Computed values

With MACE-MPA-0 (machine-learned potential), we obtain for Ba2FePbO6 [P4/mmm] a lowest optical phonon at the zone centre (negative if imaginary) of -122.0 cm⁻¹.